B2 AgSc was studied in LDA, where its bulk modulus K equals 102 GPa. orthorhombic Ga2NiGd [Cmmm] was studied in PET-OMat-S (machine-learned potential), where its bulk modulus K equals 88 GPa. orthorhombic HfSiO4 [Cmmm] was studied in SevenNet-l3i5 (machine-learned potential), where its bulk modulus K equals 242 GPa. Within GGA-PBEsol, orthorhombic CuCo [Pmmn] is found to have a bulk modulus K of 193 GPa.